Calculated properties

At the HSE06 level, the (100) surface plane of HgGeSe2 (space group Pmn2_1) (film thickness 3.9 Å) (remark: doubtful) shows a theoretical Eg of 0.80 eV. According to PBEsol, a Se atom occupying a Sb lattice site in hexagonal Rb3Sb (1 of 6 replaced) (remark: doubtful: the moment doesn't fit the electron count, so bands are partly filled on this k-mesh) has a net spin magnetic moment per cell of 0.636 μ_B and a maximum local spin moment of 0.012 μ_B. At the PBEsol level, the (110) surface plane of ZrTiSi4 (zirconium titanium silicide) (space group F222) (film thickness 4.2 Å) shows a surface energy of 2.02 J/m^2. According to r2SCAN, Sc3AlN4 (scandium aluminum nitride) (space group R-3m) has a theoretical Eg of 0.62 eV. According to PBEsol, the (110) surface plane of delta′-Ti2N (film thickness 5.8 Å) has a surface energy of 3.00 J/m^2. According to r2SCAN, Mg2CdZnS3O (space group Pm) has a theoretical Eg of 1.80 eV. According to r2SCAN, the (100) surface plane of K2PdAs2 (potassium palladium arsenide) (space group Cmcm) (film thickness 6.6 Å) has an ionisation energy of 1.81 eV. According to PBE+D3(BJ), NbWS4 (niobium tungsten sulfide) (space group Cm) has a lattice parameter a of 11.92 Å, a cell length b of 3.230 Å, a unit cell dimension c of 5.609 Å, a calculated density of 6.309 g/cm^3, an average nearest-neighbor distance of 2.417 Å and a conventional unit-cell parameter β of 99.15 °. At the PBEsol level, InAl4As3Sb2 (space group Cm) shows a lattice parameter a of 7.292 Å, a cell length b of 4.216 Å, a unit cell dimension c of 17.38 Å, a calculated density of 4.337 g/cm^3, an average nearest-neighbor distance of 2.537 Å and an average In nearest-neighbor distance of 2.606 Å. At the SevenNet-0 (machine-learned potential) level, YSiGeTaO8 (space group I-4) shows a bulk elastic modulus of 182 GPa. At the SevenNet-l3i5 (machine-learned potential) level, neutral interstitial O in hexagonal CdTe (36-atom supercell, Te-rich conditions) shows an E_form of -0.21 eV. According to PBE, an Al atom occupying a Si lattice site (6-fold site) in NbReSi (niobium rhenium silicide) (space group P31m) (1 of 9 replaced) has a density of states within about 0.4 eV of the Fermi energy of 0.545 states/eV per atom.